First-principles data

Calculations on Sc2Ni2Zn (Immm, No. 71) with DFT-r2SCAN yield an average Sc Bader charge of 1.49 e, an average Ni Bader charge of -1.23 e and an average Zn Bader charge of -0.52 e.

With DFT-r2SCAN, we obtain for NaYbP2O7 (P21/c, No. 14) an average Na Bader charge of 0.91 e, an average Yb Bader charge of 2.30 e, an average P Bader charge of 3.89 e and an average O Bader charge of -1.57 e.

Calculations on Y2PdSn2 (C2/m) with DFT-r2SCAN yield an average Y Bader charge of 1.61 e, an average Pd Bader charge of -1.23 e and an average Sn Bader charge of -1.00 e.

Calculations on PrCo9Si4 (I4/mcm, No. 140) with DFT-r2SCAN yield an average Pr Bader charge of 1.65 e, an average Co Bader charge of -0.23 e and an average Si Bader charge of 0.11 e.